1. monoclinic Cs2Na3LiBiAs (Pm): PBEsol Voigt–Reuss–Hill shear modulus 6.64 GPa, aggregate Young's modulus Y (VRH) 17.10 GPa, ν_VRH 0.289, vL (polycrystal) 2.444 km/s, polycrystalline transverse sound velocity 1.332 km/s, ΘD (elastic) 135.6 K
2. monoclinic Na2HgSnSe2S2 (C2): SevenNet-0 (machine-learned potential) Voigt–Reuss–Hill shear modulus 7.30 GPa, aggregate Young's modulus Y (VRH) 20.06 GPa, frequency of the highest optical mode at Γ in the computed cell 316.8 cm⁻¹, ΔH_mix relative to Na2HgSnSe4 (I-4) and Na2HgSnS4 (I-4) 1.282 meV atom⁻¹, ν_VRH 0.375, vL (polycrystal) 2.989 km/s
3. chalcopyrite MgSnAs2: PET-OMAD-S (machine-learned potential) Voigt–Reuss–Hill shear modulus 20.44 GPa, aggregate Young's modulus Y (VRH) 53.81 GPa, single-crystal elastic constant C11 65.92 GPa, single-crystal elastic constant C12 40.11 GPa, single-crystal elastic constant C13 40.43 GPa, single-crystal elastic constant C33 65.83 GPa
4. cubic Al4N3P (P-43m): PBEsol Voigt–Reuss–Hill shear modulus 82.58 GPa, aggregate Young's modulus Y (VRH) 210.5 GPa, single-crystal elastic constant C11 224.5 GPa, single-crystal elastic constant C12 121.2 GPa, single-crystal elastic constant C44 113.1 GPa, ν_VRH 0.275
5. cubic LiRh2Mg (Fm-3m): PET-OMat-S (machine-learned potential) Voigt–Reuss–Hill shear modulus 26.63 GPa, aggregate Young's modulus Y (VRH) 73.56 GPa, single-crystal elastic constant C11 119.8 GPa, single-crystal elastic constant C12 94.83 GPa, single-crystal elastic constant C44 44.02 GPa, ν_VRH 0.381
6. trigonal Cu2TiAs2 (P-3m1): MACE-MPA-0 (machine-learned potential) Voigt–Reuss–Hill shear modulus 38.85 GPa, aggregate Young's modulus Y (VRH) 103.2 GPa, single-crystal elastic constant C11 148.7 GPa, single-crystal elastic constant C12 71.47 GPa, single-crystal elastic constant C13 72.67 GPa, single-crystal elastic constant C33 169.1 GPa
7. tetragonal V4C (I4_1/amd): PET-OMat-S (machine-learned potential) Voigt–Reuss–Hill shear modulus 80.14 GPa, aggregate Young's modulus Y (VRH) 214.1 GPa, single-crystal elastic constant C11 388.3 GPa, single-crystal elastic constant C12 140.3 GPa, single-crystal elastic constant C13 130.9 GPa, single-crystal elastic constant C33 379.1 GPa
8. Nb4Ta3TiSi4 (C2/m): PET-OMat-S (machine-learned potential) Voigt–Reuss–Hill shear modulus 84.44 GPa, aggregate Young's modulus Y (VRH) 218.4 GPa, frequency of the highest optical mode at Γ in the computed cell 390.1 cm⁻¹, ν_VRH 0.293, vL (polycrystal) 5.682 km/s, polycrystalline transverse sound velocity 3.073 km/s
9. Ge3C (P3m1): GFN1-xTB (tight binding) Voigt–Reuss–Hill shear modulus 31.64 GPa, aggregate Young's modulus Y (VRH) 85.41 GPa, single-crystal elastic constant C11 128.9 GPa, single-crystal elastic constant C12 82.46 GPa, single-crystal elastic constant C13 57.41 GPa, single-crystal elastic constant C33 208.1 GPa
10. tetragonal ZrRuAu2 (P4/mmm): PET-OMat-S (machine-learned potential) Voigt–Reuss–Hill shear modulus 71.20 GPa, aggregate Young's modulus Y (VRH) 188.4 GPa, single-crystal elastic constant C11 254.0 GPa, single-crystal elastic constant C12 147.6 GPa, single-crystal elastic constant C13 139.7 GPa, single-crystal elastic constant C33 235.3 GPa
11. trigonal Ga8P4As3Sb (P3m1): PBEsol Voigt–Reuss–Hill shear modulus 43.04 GPa, aggregate Young's modulus Y (VRH) 107.6 GPa, single-crystal elastic constant C11 136.5 GPa, single-crystal elastic constant C12 46.69 GPa, single-crystal elastic constant C13 31.34 GPa, single-crystal elastic constant C33 154.7 GPa
12. monoclinic Lu2B2O4SeS (Cm): PBEsol Voigt–Reuss–Hill shear modulus 20.21 GPa, aggregate Young's modulus Y (VRH) 54.59 GPa, ν_VRH 0.351, vL (polycrystal) 4.138 km/s, polycrystalline transverse sound velocity 1.985 km/s
13. AgAuSn (F-43m): SevenNet-0 (machine-learned potential) Voigt–Reuss–Hill shear modulus 1.68 GPa, aggregate Young's modulus Y (VRH) 4.99 GPa, single-crystal elastic constant C11 67.96 GPa, single-crystal elastic constant C12 66.67 GPa, single-crystal elastic constant C44 3.11 GPa, ν_VRH 0.488
14. orthorhombic SnSiO4 (C222_1): r2SCAN Voigt–Reuss–Hill shear modulus 16.98 GPa, aggregate Young's modulus Y (VRH) 35.57 GPa, vL (polycrystal) 3.138 km/s, polycrystalline transverse sound velocity 2.163 km/s, ΘD (elastic) 277.7 K
15. orthorhombic YScPdZn (Amm2): PET-OMat-S (machine-learned potential) Voigt–Reuss–Hill shear modulus 21.95 GPa, aggregate Young's modulus Y (VRH) 60.02 GPa, ν_VRH 0.367, vL (polycrystal) 4.175 km/s, polycrystalline transverse sound velocity 1.914 km/s, ΘD (elastic) 232.1 K
16. monoclinic ZrWS4 (Cm): GFN1-xTB (tight binding) (remark: doubtful: it relaxed to a cell whose proportions differ from the given one's by over 8%) Voigt–Reuss–Hill shear modulus 22.20 GPa, aggregate Young's modulus Y (VRH) 58.52 GPa, ν_VRH 0.318